Simulation summary

Formula; Case; Theory; Remark; Binding energy (positive if bound) relative to interstitial H 6.7 Å into the Si0.5Ge0.5 (Fermi level at the VBM of Si0.5Ge0.5) [eV]
Si dangling bond (backed by two Si and one Ge) with added H near the interface of HfO2/SiO2 on Si0.5Ge0.5(001) strained to Si; 0.6 Å into Si0.5Ge0.5 from interface 4, the lower-side (001) Si0.5Ge0.5–SiO2 interface; HSE06; "one site in one model; a lower structure may be missing; includes a wider rearrangement of the stack; this method missed its lab check"; 2.25